First-principles data

Calculations on the (0001) surface of RbLa3In2Te3 [P3m1] with r²SCAN+rVV10 yield a surface energy of 0.47 J/m2.
Calculations on the Ta-Ru compound Ta3Ru [Pm-3n] with DFT (r2SCAN) yield a bulk modulus of 244 GPa.
With DFT (r2SCAN), we obtain for CsBiO(SO4) [P-1] a volume of 18.1 Å³/atom.
With r²SCAN+rVV10, we obtain for the neodymium copper antimonide Nd3Cu3Sb4 [R3m] (remark: 4f moments left out) a magnetic moment of 0.00 μB/atom.